When YNi4GeSi (Pnma) is calculated with PBE, the formation energy per atom is -0.55 eV per atom.

We ran HSE06@PBE on Sn3S2Se4 (C2/m) (C2/m order with 33% unlike pairs) and found that its computed direct band gap is 1.492 eV.